Calculated properties

| Crystal | Space group | Method | Result |
|---|---|---|---|
| Y₃Mn₂Fe₇ | #166 | r2SCAN | resistivity times mean free path along worst axis 46.0 ×10⁻¹⁶ Ω m²; spin polarisation of current 46 % |
| MgHf₃N | #63 | r2SCAN | resistivity times mean free path along worst axis 54.2 ×10⁻¹⁶ Ω m² |
| SrRh₂Ga₅ | #71 | r2SCAN | resistivity times mean free path along worst axis 17.3 ×10⁻¹⁶ Ω m² |
| VW₃P₈ | #8 | r2SCAN | resistivity times mean free path along worst axis 63.3 ×10⁻¹⁶ Ω m²; spin polarisation of current 35 % |
| Hf3Mn2Cu | P4/mmm | r2SCAN | resistivity times mean free path along worst axis 16.1 ×10⁻¹⁶ Ω m²; spin polarisation of current 22 % |
| MgZn5 | Cmmm | r2SCAN | resistivity times mean free path along worst axis 9.50 ×10⁻¹⁶ Ω m² |
| Hf₃Al₂ | #136 | r2SCAN | resistivity times mean free path along worst axis 22.8 ×10⁻¹⁶ Ω m² |
| Y2NiPdAl4 | Amm2 | r2SCAN | resistivity times mean free path along worst axis 34.1 ×10⁻¹⁶ Ω m² |